{"formula": "N2H4(ads) → NH2NH(ads) + H(ads) on Ru(10-15) with 2.2 nm⁻² of preadsorbed trimethylenemethane", "case": "1.35 nm² cell, tmm: trimethylenemethane", "xc": "harmonic transition-state theory on optB88-vdW//rev-vdW-DF2", "remark": "the same calculation in rev-vdW-DF2 missed its lab check on clean surfaces' barriers; the layer rearranges into a lower form than its reference; the layer has a lower arrangement that the search missed; counts from the reactant's rearranged layer; the search may have missed a lower arrangement of the layer", "log10(kf/s⁻¹) at 200 °C": 8.5, "log10(kf/s⁻¹) at 300 °C": 9.4, "log10(kf/s⁻¹) at 400 °C": 10.0, "log10 of the reverse rate constant in s⁻¹ at 300 °C, per site at unit coverages": 4.9}
{"formula": "amorphous Si3N4 with 4.3 F and 4.3 NH per nm²", "case": "etch step (*N)2(*NH)SiF + HF(g) → (*N)(*NH)SiF2 + *NH (HF breaking the Si-N back bond (to *N)), at the Si that starts bonded to F at 1.59, N at 1.69, N at 1.80 and N at 1.84 Å, whose 1.80 Å bond breaks, 1.16 nm² cell", "xc": "r2SCAN+rVV10", "remark": "one patch of a glass that a learned potential made; one site of one small amorphous model; the surface is metastable, as it has a lower form", "zero-point energy term ΔZPE in the reaction barrier from the adsorbed state [eV]": -0.06, "ZPE(TS) − ZPE(separated reactants) [eV]": 0.02, "ZPE correction to E_ads (before reaction) [eV]": 0.07}
{"formula": "WCl5/aminated m-HfO2(001) (3.8 μ-NH2 and 3.8 μ-OH per nm²)", "case": "molecular adsorption, coverage 0.95 nm⁻²", "xc": "r2SCAN+rVV10", "remark": "partly dissociated, with a bond stretched by over 18%; the surface is metastable, as it has a lower form", "minimum Cl-Hf distance between adsorbate Cl and surface Hf [angstrom]": 2.65, "minimum W-N distance between adsorbate W and surface N [angstrom]": 2.27, "minimum W-O distance between adsorbate W and surface O [angstrom]": 1.95, "shortest O-H···Cl hydrogen bond length, from surface H to acceptor Cl [angstrom]": 2.35, "largest adsorption-induced change in W-Cl bond length [angstrom]": 0.430}
{"formula": "*CH3CH2I → *CH2CH2I + *H on Mo(110) predosed with fluorine to 10.7 atoms nm⁻²", "case": "1.12 nm² surface supercell", "xc": "optB88-vdW//rev-vdW-DF2", "remark": "not checked against measurements; the layer rearranges into a higher form than its reference, and a lower one may exist; an adsorbed state may be short-lived; the layer has a lower arrangement that the search missed", "reaction energy at infinite separation of the adsorbed species [eV]": 0.00}
{"formula": "a shorted capacitor of tetragonal (P4mm) PbTiO3 (001) on SrO-ended SrRuO3(001) and under Ag(001)", "case": "17 cation planes thick, ending in TiO2, cubic perovskite SrRuO3 and fcc Ag strained to fit the film, abrupt single-domain model, polarized away from the top interface, reached by spontaneous reversal from the opposite polarity", "xc": "PBEsol on r2SCAN+rVV10 geometries", "remark": "not checked against measurements; the top electrode is strained by up to 5.0%; sensitive to the k-mesh; carriers spilled into the film in r2SCAN+rVV10, so barriers and fields reflect a pinned band edge, not the interface", "electric field across the film thickness (negative when opposing the polarisation) [MV/cm]": -3.3}
{"formula": "added K atom in a-ZnSnO3", "case": "net charge +1, mean of the cells", "xc": "r²SCAN", "remark": "a learned potential made the glass", "Bader net charge qB of K at the initial site of the migration path [e]": 0.81, "total magnetic moment in the initial state of migration [μ_B]": 0.0, "nearest-neighbor distance of K in the initial state of migration [angstrom]": 2.46, "strain energy of the glass in the initial state of migration [eV]": 1.53}
{"formula": "In dangling bond (back-bonded to two As and one O) near the Al2O3/In-terminated InAs(001) interface", "case": "0.7 Å into the InAs from interface 2, the lower cation-terminated (001) face of InAs against Al2O3, total charge +1, reaction: In-H → bare In + H in a nearby bond", "xc": "r²SCAN", "remark": "one path at one site in one model; may include a change elsewhere in the stack; not checked against measurements", "activation energy for the reverse reaction, Ea,r [eV]": 1.04}
{"formula": "(101) surface of α-cristobalite SiO2 with 4.9 Q³ silanols/nm²", "case": "band of the antisymmetric Si-O stretch of O bonded to two Si (one mode per cell) at the reacting site before the step O-SiH3* + H2O → O-SiH2(OH)* + H2 (earlier: SiH3(NiPr2) binds at O-H and loses NiPr2 as HNiPr2), 1.6 nm² supercell", "xc": "rev-vdW-DF2", "remark": "not checked against measurements", "infrared intensity per cell for polarization perpendicular to the surface [km/mol]": 220}